Calculated properties

| Crystal | Space group | Case | Method | Remark | Result |
|---|---|---|---|---|---|
| MgHf2C | R3m | Cl substituting for C, 1 in 7 | r²SCAN | - | density of states within about 0.4 eV of the Fermi level 0.538 states/eV per atom |
| Y5Sb3 | P63/mcm | Lu substituting for Y (15-fold site), 1 in 20 | HSE06 | - | density of states within about 0.4 eV of the Fermi level 0.609 states/eV per atom |
| Fe4RhPt | #216 | - | r²SCAN | - | density of states within about 0.4 eV of the Fermi level 0.575 states/eV per atom; spin polarisation near the Fermi level -51.86 %; largest spin moment on one atom 2.926 μB |
| hafnium dodecaboride | #225 | - | WC | - | density of states within about 0.4 eV of the Fermi level 0.098 states/eV per atom |
| LaScGa2 | #123 | Sr substituting for La (Sr_La), substitution level 1/8 | HSE06 | - | density of states within about 0.4 eV of the Fermi level 0.461 states/eV per atom |
| La2RhCo3As4 | #21 | - | HSE03 | - | density of states within about 0.4 eV of the Fermi level 0.407 states/eV per atom; spin polarisation near the Fermi level -5.41 %; largest spin moment on one atom 1.877 μB |
| SrRu2GeP | #107 | neutral interstitial O atom (O_i), supercell of 25 atoms | r²SCAN | - | density of states within about 0.4 eV of the Fermi level 0.355 states/eV per atom |
| Au3Ag7Zn | #143 | neutral Au self-interstitial (Au_i), supercell of 33 atoms | PBEsol | doubtful | density of states within about 0.4 eV of the Fermi level 0.250 states/eV per atom |
| Sc4ZnN3 | #194 | - | r²SCAN | - | density of states within about 0.4 eV of the Fermi level 0.362 states/eV per atom |
| NiAgCu2Al6 | #8 | neutral Al vacancy defect (Vac_Al) (site 4 of 6), supercell of 30 atoms | r²SCAN | - | density of states within about 0.4 eV of the Fermi level 0.216 states/eV per atom |
| Ti5Al11 | #99 | neutral Ti vacancy defect (Vac_Ti) (site 4 of 5), supercell of 32 atoms | r²SCAN | - | density of states within about 0.4 eV of the Fermi level 0.421 states/eV per atom |
| Ti2MoPd | #123 | - | AM05 | - | density of states within about 0.4 eV of the Fermi level 0.773 states/eV per atom |
| LaYSc2Pt4 | #123 | - | PBEsol | - | density of states within about 0.4 eV of the Fermi level 0.679 states/eV per atom |
| Y4SiPTe2 | #10 | - | HSE06 | - | density of states within about 0.4 eV of the Fermi level 0.241 states/eV per atom; shear modulus (Hill average) 47.19 GPa; Young's modulus (Hill average) 116.0 GPa; Poisson's ratio (Hill average) 0.229; longitudinal speed of sound in a polycrystal 5.050 km/s; transverse speed of sound in a polycrystal 2.995 km/s |
| Pd4Zn2GaSn | #123 | neutral Pd vacancy defect (Vac_Pd), supercell of 32 atoms | r²SCAN+SOC | - | density of states within about 0.4 eV of the Fermi level 0.346 states/eV per atom |
| HfIrRhSn | #119 | - | r²SCAN | doubtful | density of states within about 0.4 eV of the Fermi level 0.367 states/eV per atom |
| WMo2VSe8 | #25 | neutral W-on-Se antisite (W_Se) (next to 2 Mo and 1 V), supercell of 24 atoms | HSE06 | - | density of states within about 0.4 eV of the Fermi level 0.020 states/eV per atom |
| HfTaSi2C4 | P3m1 | - | r²SCAN+SOC | - | density of states within about 0.4 eV of the Fermi level 0.242 states/eV per atom |
| Y6Zn5Al | #65 | - | r²SCAN | - | density of states within about 0.4 eV of the Fermi level 0.728 states/eV per atom |
| A15 W3Si | #223 | Zn substituting for Si (Zn_Si), substitution level 1/8 | HSE06 | - | density of states within about 0.4 eV of the Fermi level 0.351 states/eV per atom |
| Hf2AgS4 | Fd-3m | Au substituting for Ag, 12.5% Au | HSE06 | - | density of states within about 0.4 eV of the Fermi level 0.318 states/eV per atom |
| HfTiNbSi6 | #8 | neutral Si vacancy defect (Vac_Si) (next to 1 Nb, 5 Si and 4 Ti), supercell of 36 atoms | r²SCAN-L | - | density of states within about 0.4 eV of the Fermi level 0.577 states/eV per atom |
| Pd4Au3Al | #139 | neutral Au vacancy defect (Vac_Au) (next to 4 Al and 8 Pd), supercell of 32 atoms | HISS | - | density of states within about 0.4 eV of the Fermi level 0.199 states/eV per atom |
| Ta2W5MoN8 | #1 | neutral N vacancy defect (Vac_N) (site 3 of 8), supercell of 32 atoms | PBEsol | - | density of states within about 0.4 eV of the Fermi level 0.378 states/eV per atom |